Calculated properties

Within r2SCAN+rVV10, Al-Hf-Si-O-N glass (cation ratio Al:Hf:Si = 55:24:21, N/(N+O) = 0.28) (remark: a learned potential made the glass) is found to have a specific mass of 4.84 g/cm^3.

Within r2SCAN+rVV10, amorphous Sn56Hf23Al21 oxide (remark: a learned potential made the glass) is found to have a specific mass of 6.68 g/cm^3.

Sn–Ge–Sb–Te glass (5 at.% Sn, 50 at.% Ge, 10 at.% Sb and 35 at.% Te) was studied in r2SCAN+rVV10 (remark: a learned potential made the glass), where its specific mass equals 5.63 g/cm^3.

Within r2SCAN, amorphous Ti58W35Co7 (remark: a learned potential made the glass) is found to have a gravimetric density of 9.837 g/cm^3, a CN_avg of 12.51, a mean bond length ⟨d⟩ of 2.857 Å and a formation energy relative to the pure elements of 0.143 eV per atom.

(Hf0.95Zr0.05)O2 glass was studied in r2SCAN+rVV10 (remark: a learned potential made the glass), where its specific mass equals 9.33 g/cm^3.

Within r2SCAN+rVV10, SiGeBLaOx glass (Si:Ge:B:La = 65:15:11:9) (remark: a learned potential made the glass) is found to have a specific mass of 2.83 g/cm^3.

Within r2SCAN+rVV10, Sn–Ge–Te glass (12 at.% Sn, 50 at.% Ge and 38 at.% Te) (remark: a learned potential made the glass) is found to have a specific mass of 5.62 g/cm^3.

Within r2SCAN+rVV10, BiNbTeOx glass (Bi:Nb:Te = 16:15:69) (remark: a learned potential made the glass) is found to have a specific mass of 5.90 g/cm^3.